{"compound": "rhombohedral Al6WO12 (aluminum tungsten oxide)", "space_group": "R-3, No. 148", "method": "GGA-PBEsol", "frequency of the lowest Γ-point optical mode (negative values denote imaginary frequencies) [1/cm]": 186.0}
{"compound": "monoclinic Na2LaBiS4 (sodium lanthanum bismuth sulfide)", "space_group": "P2/m, No. 10", "method": "GGA-PBEsol", "polycrystalline shear modulus in the Voigt-Reuss-Hill approximation [GPa]": 24.76, "aggregate Young's modulus Y (VRH) [GPa]": 62.14, "highest zone-center phonon frequency of the computed cell [1/cm]": 258.6, "Poisson's ratio (Hill)": 0.255, "longitudinal sound speed in the polycrystalline material [km/s]": 4.094, "polycrystalline shear wave velocity [km/s]": 2.348}